Simulation summary

Bis(N,N'-diisopropylacetamidinato)manganese adsorbed on a full inhibitor layer of aniline (bound by aniline → C6H6N* + ½ H2; 4.5 per nm²), less one molecule per cell, on TiN(100) (clean surface) (1.78 nm² supercell) was studied in transition-state theory on rev-vdW-DF2//r²SCAN+rVV10 (remark: not checked against measurements; with estimated vibrations), where its lg(k_des/s⁻¹), molecular desorption, T = 150 °C equals 12.7.